First-principles data

ZrIrSi, thin (100)-oriented layer, t ≈ 13 Å, outermost Si atoms replaced with Pb; HSE06; computed band gap Eg 0.00 eV
(010) Sc2S3 surface in Fddd, 10.3 Å thick film; PBEsol; computed band gap Eg 1.04 eV; vs measured: bulk Sc2S3 (Fddd): band gap = 2.8 eV
Ba2Cu2Cr2TeS5 in Pm; PBEsol (remark: doubtful: the gap is so narrow that the bands may be crossed or inverted); computed band gap Eg 0.08 eV
KInS2 in Pna21; HSEsol; computed band gap Eg 3.02 eV